Calculations on the band of the Ge-H stretch of GeH bonded to three Si (one mode per cell) at the reacting site before the step H* + H* → H2(g) (at the two atoms of one dimer (Si-H and Ge-H)) on otherwise adsorbate-free Si(001)(2×1) (cell area 2.4 nm²) with rev-vdW-DF2 (remark: not checked against measurements) yield an integrated IR absorption intensity per cell, polarised along the surface normal of 19 km/mol.